Compound, Case, Theory, Remark, Result
α-cristobalite SiO2(101) slab with single (Q3) silanols at a coverage of 4.9 nm⁻², "surface O atom (bonded to H and Si, and to In of the adsorbate; donating an H bond to O; 0.1 Å below the adsorbate-free surface's top heavy atom) beside intact adsorbed InI3, coverage = 0.61/nm2", HSE06 ΔSCF on r2SCAN+rVV10 geometries, "its lab check passed, but had no case like this", "core-level O 1s binding energy (from the vacuum level of the adsorbate-free surface, calibrated to one measured line) 539.08 eV; core-level O 1s binding-energy shift (relative to the substrate's own line) 1.13 eV"
gas-phase oxidative-addition pathway from Pt(CH3)2(CO)2 + H2O to PtH(CH3)2(OH)(CO)2, -, transition-state theory with Eckart tunneling on ωB97M-V//ωB97X-D3(BJ), this method missed its lab check on rates; may be far slower at low pressure, "log10 of the reaction probability per collision (100 °C, high-pressure limit) -44.8; log10 of the reaction probability per collision (200 °C, high-pressure limit) -36.4; log10 of the reaction probability per collision (300 °C, high-pressure limit) -30.8; log10 of the reaction probability per collision (400 °C, high-pressure limit) -26.8"